Computed values

Crystal & Space group & System & Theory & Remark & Result \\
\hline
amorphous In-Zn oxide (In:Zn = 1:3) & - & O atom (bonded to 2 In and 2 Zn; 3.32 Å from the defect) at an O vacancy (charge +2; the missing O was bonded to 1 In and 3 Zn; nearest metals Zn at 2.1 Å, Zn at 2.1 Å, In at 2.5 Å, Zn at 2.8 Å and In at 3.3 Å) & HSE06 on r2SCAN geometries & such values missed their lab check; a learned potential made the glass & ¹⁷O QCC (C_Q) -2.69 MHz \\
ZrC & Fm-3m & Ag on Zr's site, rich limits set by the pure elements or spontaneous vacancies, ignoring other compounds & PBEsol on r2SCAN geometries & not checked against measurements & solution energy of Ag under Zr-rich conditions, relative to bulk Ag 6.40 eV; solution energy of Ag under C-rich conditions, relative to bulk Ag 5.43 eV \\
Al(CH3)I* → Al(CH3)* + I* on Cu(111) & - & - & rev-vdW-DF2 & this method puts whole depositions too far uphill; a bond is so stretched that an adsorbate may be little more than its pieces & reaction energy relative to isolated adsorbed species, without coadsorbate interactions -0.03 eV \\
a-In-Ga-Zn-O (In:Ga:Zn = 4:1:1) containing an H_i defect & - & 174-atom sample no. 7 & HSE06 + transition-state theory with r2SCAN prefactors & a learned potential made the glass; the activation energy is too high, to judge by measurements; corrected for the glass's own relaxation & log D (base 10, D in cm²/s) for the +1 charge state at 100 °C -14.0; log D (base 10, D in cm²/s) for the +1 charge state at 200 °C -11.5; log D (base 10, D in cm²/s) for the +1 charge state at 300 °C -9.8; log D (base 10, D in cm²/s) for the +1 charge state at 400 °C -8.7 \\
RhCl(PF3)2 on Rh(211) with 11.2 preadsorbed B atoms per nm² & - & 1.78 nm² cell & rev-vdW-DF2 & this method missed its lab check on clean surfaces; the surface itself rearranges; a bond is so stretched that an adsorbate may be little more than its pieces; it may split as it lands; an adsorbed state may be short-lived; the clean surface was searched harder than the layer & change in adsorption energy relative to the clean surface (positive = weaker binding) 0.16 eV \\
adsorbate-free 2×1-reconstructed Si(001) surface in a 4-dimer simulation cell & - & neutral In atom on Si's site, 1.18 nm² cell & rev-vdW-DF2//r2SCAN+rVV10 & r2SCAN+rVV10 missed its lab check; may include the trapping of the dopant's carrier & segregation energy from layer 9 to layer 6, negative if favorable -0.05 eV \\
WS2 (tungsten disulphide) & - & struck W lattice atom, 2H polytype, bonded to 6 S, 150-atom cell at 0 K, at r2SCAN+rVV10's lattice, kicked about 3° off the line of one of its bonds, towards that neighbour, 3° from pointing at a bonded neighbour, 130° from the c axis, on a line that passes 0.1 Å from the S atom 2.4 Å ahead & r2SCAN molecular dynamics & - & greatest distance of the primary recoil atom from its original site for an initial kinetic energy of 6.91 eV 0.83 angstrom; greatest distance of the primary recoil atom from its original site for an initial kinetic energy of 11.9 eV 1.41 angstrom; greatest distance of the primary recoil atom from its original site for an initial kinetic energy of 17.2 eV 2.53 angstrom; greatest distance of the primary recoil atom from its original site for an initial kinetic energy of 20.6 eV 3.14 angstrom; greatest distance of the primary recoil atom from its original site for an initial kinetic energy of 24.8 eV 4.22 angstrom; greatest distance of the primary recoil atom from its original site for an initial kinetic energy of 27.1 eV 4.46 angstrom \\
4H-silicon carbide & P6_3mc, hexagonal & C-N pair (CSi–NC), 4H polytype, charge 0, Cs symmetry & HSE06 at r2SCAN's lattice & - & average C–C bond length over 3 bonds to the defect C 1.567 angstrom; mean N–Si distance (defect N to 3 Si neighbours) 1.769 angstrom \\